First-principles data

rSCAN run on CaBe2Ge2 (P4/nmm), (100) surface, 5.9 Å film finished: work function = 4.30 eV
MACE-MPA-0 (machine-learned potential) run on (110) Hf2PtCu surface (P4/mmm), 9.4 Å film finished: γ_surf = 1.41 J m-2
PBE run on NiSb2 (Pnnm) finished: formation energy per atom = -0.20 eV per atom [lab value: formation enthalpy = -74.1 kJ/mol (ε)]
r2SCAN+rVV10 run on SnGe2S3Se3 (P31m), sheet, 3 layers (remark: doubtful) finished: electron affinity χ = 5.39 eV
HSE06@PBE run on (100) SnPb3Se2Te2 surface (C2/m), 14.4 Å film finished: electron affinity χ = 3.51 eV
PBEsol run on (100) rutile-type RuO2 surface, 6.7 Å film finished: γ_surf = 1.68 J m-2
PBE run on (110) InTe surface (Fm-3m), 15.6 Å film finished: electronic density of states near the Fermi level (within about 0.2 eV) = 0.531 states/eV per atom
PBE run on (0001) Mo2P2O surface (R-3m), 12.4 Å film finished: electronic density of states near the Fermi level (within about 0.2 eV) = 0.778 states/eV per atom